DFT results

Within DFT (LDA), a parallel bilayer of MoS2 sliding from AbA BcB to AbA CaC stacking (at +2% biaxial strain, sites lettered from the bottom, anions in capitals) (remark: not checked against measurements; the LDA lacks long-range dispersion) is found to have an interlayer binding energy of 13.20 meV/Å². Within r2SCAN+rVV10, a 5-layer stack of WS2 in AbA BcB CaC AbA CaC stacking (site letters run upward through the stack, cations lowercase and anions uppercase) (remark: not checked against measurements) is found to have an interlayer binding energy (per interface) of 22.32 meV/Å². a 3-layer stack of WSe2 in AbA BcB CaC stacking (sites lettered from the bottom, anions in capitals) was studied in r2SCAN+rVV10 (remark: not checked against measurements), where its interlayer binding energy (per interface) equals 21.64 meV/Å².